r2SCAN+rVV10 run on W (110), bare, reaction Mo(NMe2)4 → C8H23MoN4* + H* (by C-H scission; Mo(NMe2)4 = tetrakis(dimethylamido)molybdenum) at a full inhibitor layer of aniline (bound by aniline → C6H6N* + ½ H2; 2.7 per nm²), 1.48 nm² periodic slab model (remark: the inhibitors move aside, over an unknown barrier) finished: Bader charge of the reacting C atom at the transition state = 0.43 e, Bader charge of the reacting H atom at the transition state = -0.33 e
r2SCAN+rVV10 run on bare Cu(111), reaction C4H3S* + H2 → thiophene + H* at a full inhibitor layer of thiophene (bound by thiophene → C4H3S* + ½ H2; 4.7 per nm²), 1.48 nm² cell finished: Bader charge of the reacting C atom at the transition state = -0.47 e, Bader charge of the reacting S atom at the transition state = 0.24 e